r²SCAN run on PbGa3Zn6Sr3Ge2 (Fmm2) finished: ρ = 6.393 g/cm3, mean nearest-neighbor separation = 2.722 Å, a-axis lattice constant = 6.178 Å, cell parameter along the b axis = 18.59 Å, cell length c = 11.00 Å, average bond length from Ge to its 5 closest atoms = 2.592 Å
EAM (force field) run on Cu4Ag2Ni(11-20) (R3m), 6.6 Å slab finished: specific surface energy = 1.4 J m⁻²
PET-OMat-S (machine-learned potential) run on TaCaAs2 (R-3m), Sr-on-Ca substitution, 1 of 7 replaced finished: energy of substitution = 0.3 eV
HSE06 run on RuTa15 (Pm-3m), neutral O interstitial defect, 32-site supercell finished: density of electronic states g(E) within roughly 0.4 eV on either side of the Fermi level = 0.827 states/eV per atom